Computed values

Q: What does r²SCAN give for Li₂NaSb (space group No. 44) (remark: without LO-TO splitting)?
A: The top optical phonon is 354 cm⁻¹.

Task: estimate the r²SCAN+D4 result for AcOI (space group No. 129) (remark: without LO-TO splitting).
Answer: top optical phonon 436 cm⁻¹

Q: What does PBEsol give for Na₃BO₃ (space group No. 44) (remark: without LO-TO splitting)?
A: The top optical phonon is 1229 cm⁻¹.

Task: estimate the r²SCAN result for BiLiS₂ (space group No. 166) (remark: without LO-TO splitting).
Answer: top optical phonon 268 cm⁻¹